First-principles data

## amorphous In-Ga mixed oxide with a molar In-to-Ga ratio of 1:2, O atom (bonded to 1 In and 2 Ga at 1.82 to 2.19 Å), defect-free, quenched sample 7
HSE06 on r2SCAN geometries results
remark: such values missed their lab check; a learned potential made the glass
quadrupole coupling C_Q of ¹⁷O: 5.26 MHz

## amorphous In-Ga-Zn oxide (In:Ga:Zn = 5:1:6), O atom (bonded to 3 In and 1 Zn; 2.89 Å from the defect) at interstitial H (charge -1; as H on metal; nearest metals In at 1.9 Å, In at 2.1 Å, Zn at 2.7 Å, Zn at 2.9 Å and In at 3.1 Å)
LAK on r2SCAN geometries results
remark: such values missed their lab check; a learned potential made the glass; usually not the lowest form at this charge
quadrupole coupling C_Q of ¹⁷O: 1.82 MHz

## amorphous In-Ga mixed oxide with a molar In-to-Ga ratio of 3:1, O atom (bonded to 4 In; 3.88 Å from the defect) at interstitial H (charge -1; as a hydroxyl; nearest metals In at 2.4 Å, Ga at 2.6 Å, In at 2.6 Å, In at 2.7 Å and In at 2.8 Å)
HSE06 on r2SCAN geometries results
remark: such values missed their lab check; a learned potential made the glass; it may ionize in a larger cell; metals trap two of the electrons, and in HSE06 such forms are almost never as stable as charge +1
quadrupole coupling C_Q of ¹⁷O: -2.37 MHz

## non-crystalline In–Ga–Zn oxide with [In]:[Ga]:[Zn] = 1:3:6, O atom (bonded to 2 Ga and 1 Zn; 3.78 Å from the defect) at interstitial H (charge +1; as a hydroxyl; nearest metals Ga at 2.4 Å, Ga at 2.5 Å, Zn at 2.8 Å, In at 3.4 Å and Zn at 3.5 Å)
HSE06 on r2SCAN geometries results
remark: such values missed their lab check; a learned potential made the glass
quadrupole coupling C_Q of ¹⁷O: 5.58 MHz